Simulation summary

formula & case & method & remark & In 3d chemical shift in binding energy, referenced to the average of all In sites in the defect-free film [eV] \\
\hline
non-crystalline InGaZnO$_{4}$ & In atom (with a share of the trapped electrons; neighbours O at 2.09, 2.13, 2.18 and 2.42 Å; nearest metal Zn at 2.67 Å; 1.81 Å from the defect) at an O vacancy (charge 0; the missing O was bonded to 2 In, 1 Ga and 1 Zn; nearest metals In at 1.8 Å, Zn at 1.9 Å, Ga at 2.2 Å, In at 2.7 Å and Zn at 3.2 Å) & LAK ΔSCF on r2SCAN geometries & not checked against measurements; a learned potential made the glass & -0.96 \\
non-crystalline In$_{2}$O$_{3}$ & In atom (neighbours O at 2.05, 2.11, 2.16 and 2.28 Å; H at 1.88 Å; nearest metal In at 3.10 Å; 1.88 Å from the defect) at an O vacancy holding one H (charge +1; as H on metal; the missing O was bonded to 4 In; nearest metals In at 2.2 Å, In at 2.2 Å, In at 2.4 Å, In at 2.6 Å and In at 3.6 Å) & r2SCAN ΔSCF & not checked against measurements; a learned potential made the glass; includes a lasting rearrangement of the glass; without the cell's charged background, about 0.2 eV higher per unit of positive charge & 0.01 \\